A Cl atom (in Cl3Zr; bonded to Zr; one of 3 alike) of reacted ZrCl4 (split into Cl3Zr (on O) and Cl (on Si)) on amorphous SiO2 with 4.1 Si-CH3 groups/nm² (adsorption density 0.69 nm⁻²) was studied in HSE06 ΔSCF on r2SCAN+rVV10 geometries (remark: not checked against measurements; one small patch, and a learned potential made the glass; other products may be lower), where its Cl 2p3/2 binding energy shift relative to Cl bonded to Zr in gas-phase ZrCl4 equals -1.46 eV.
Within ωB97M-V without VV10//ωB97X-D3(BJ), gaseous ScCp2 (name: bis(cyclopentadienyl)scandium) (remark: not checked against measurements) is found to have an average static electronic dipole polarizability of 20.4 Å^3.
Within ωB97M-V//r2SCAN+rVV10, the reaction O-H* + SiMe3(OMe) → O-SiMe3* + MeOH (SiMe3(OMe) = methoxytrimethylsilane) on a-Al2O3 slab with 7.2 surface OH per nm² (1.11 nm² supercell) (remark: r2SCAN+rVV10 missed its lab check on barriers; crowded by its periodic images; one patch of a glass that a learned potential made; the slab has a lower form) is found to have an energy barrier with respect to the adsorbed state of 1.37 eV and a TS energy relative to separated reactants of 0.09 eV.
Within transition-state theory on HSE06-D3(BJ)//r2SCAN+rVV10, the reaction Ru(C5H5)* + H2 → RuH* + CpH on hydroxylated monoclinic ZrO2(-111), with 4.5 bridging OH per nm², carrying the product of O-H* + RuCp2 → O-Ru(C5H5)* + CpH (1.33 nm² periodic slab, gas held at 10 Pa) (remark: not checked against measurements; a lower path may exist; the precursor's own reaction is doubtful; with estimated vibrations) is found to have a log10 of the forward rate constant from the adsorbed state (s⁻¹) at 250 °C of -9.5.
Within PBE0-D3(BJ)//ωB97X-D3(BJ), the gas-phase dissociative ionization e⁻ + BHMeCl → BHCl + CH3⁺ + 2 e⁻ (remark: not checked against measurements) is found to have a 0 K thermochemical threshold energy of 14.40 eV.
Within PBEsol on rescaled r2SCAN geometries, the neutral C vacancy in MoC [P-6m2, hexagonal] (C chemical potential set to that of the pure element) (remark: not checked against measurements) is found to have a formation energy of 2.08 eV.
interstitial F at the coincidence interface of Si-terminated NiSi2(111) with Ti-terminated TiN(111) (1 solute per 0.88 nm², 7:12 surface unit cell match, twist angle 10.9°, TiN strain -2.8% and -2.8%) was studied in r2SCAN (remark: not checked against measurements; an idealized interface, with no sites tried inside the TiN), where its interstitial segregation energy from bulk NiSi2 at the lowest-energy segregation site (negative if exothermic) equals -2.59 eV.
the decomposition of surface-bound CH3 to surface-bound CH2 and hydrogen adatom on Ir(211) was studied in RPBE//rev-vdW-DF2, where its forward activation barrier from the adsorbed reactant equals 0.17 eV.
PF* → F* + P* on Si-terminated NiSi2(111) was studied in optB88-vdW//rev-vdW-DF2 (remark: the same calculation in rev-vdW-DF2 missed its lab check), where its forward activation barrier from the adsorbed reactant equals 0.40 eV.
Within HSE06 on r2SCAN geometries, a Ga atom (bonded to 4 O; 3.34 Å from the defect) at interstitial H (charge +1; as a hydroxyl; nearest metals In at 2.5 Å, In at 2.5 Å, Zn at 2.6 Å, In at 2.7 Å and In at 2.7 Å) in underdense amorphous InGaZnO4 of density 4.75 g/cm³ (remark: such values missed their lab check; a learned potential made the glass) is found to have a ⁷¹Ga quadrupolar coupling constant C_Q of -10.7 MHz.
the gas-phase protolysis Pt(MeCp)(CH3)3 + CH3OH → Pt(CH3O)(MeCp)(CH3)2 + CH4 was studied in ωB97X-D3(BJ), where its ΔS‡(298 K, 1 bar) relative to separated reactants on the singlet surface equals -175.3 J/(mol K) and its zero-point energy correction to the activation enthalpy from separated reactants (singlet pathway) equals -8.6 kJ/mol.
Within HSE06, B at a substitutional site next to In at a substitutional site in c-Si (charge -1, spin 1/2, about C3v symmetry, nucleus: B with 3 Si at 2.04 Å and 1 In at 2.46 Å, part of the defect and with the most spin) is found to have a ¹¹B nuclear quadrupole coupling eQV_zz/h of 1.60 MHz, an EFG asymmetry parameter η of 0.00, a N↑ − N↓ in the atom's Voronoi cell of 0.311 electrons, a s-orbital spin population in the atom's PAW sphere of 0.011 electrons and an integrated p spin density inside the atomic PAW sphere of 0.142 electrons.